DFT results

| Formula | Symmetry | Method | max abs(m) in Ti atomic spheres [μ_B] |
|---|---|---|---|
| Sr4Ti4O11 | Pmm2 | hybrid DFT (HSE06) | 0.26 |